amorphous InGaO_x (In/Ga = 1/5), defect-free by r2SCAN ΔSCF (remark: such values missed their lab check; a learned potential made the glass) -> change in the mean O 1s − In 3d binding-energy difference relative to crystalline In2O3, highest of 8 quenched samples 0.42 eV, 1σ dispersion over 8 quenched configurations of the change in the site-averaged BE difference, O 1s minus In 3d 0.1 eV